First-principles data

According to DFT-HSE06, BiAg4Mg4Sb3 (I4mm, tetragonal) has a calculated band gap of 0.0 eV.